DFT results

Formula & Space group & Case & Method & Lowest optical phonon at the zone centre (negative if imaginary) [cm⁻¹] \\
\hline
Pb2CdSnTe4 & R3m & -1% uniaxial strain along [0001] & SevenNet-l3i5 (machine-learned potential) & 24.76 \\